Computed values

wurtzite gallium mononitride, interstitial O atom (O(i)), charge -2, C3v symmetry, local vibrational mode: the 3rd highest of 3 found about its light atoms, degenerate, in a phonon gap by r2SCAN (remark: its lab check passed, but had no case like this) -> harmonic ¹⁶O → ¹⁸O isotope shift for the defect O atom -6.0 cm^-1